First-principles data

1. Pca2_1 Hf0.5Zr0.5O2 (011) slab in vacuum (4 cation layers), polar axis c, Hf and Zr in alternate planes, 1×2 cell, with 1 × (O²⁻ added on the positive face and O²⁻ taken off on the negative face) per 75 Å² cell, faces named by its polarization as cut: r²SCAN+rVV10 (remark: not checked against measurements; the film left that phase as it relaxed, and what it became depends on the search) surface excess stress per side of the slab, parallel to the 5.25 Å cell axis (negative if compressive) -2.34 N/m, excess stress per surface transverse to the 5.25 Å cell edge (positive values tensile) 3.24 N/m, excess shear stress abs(σ12) per slab surface (axis 1 along the 5.25 Å lattice vector) 0.08 N/m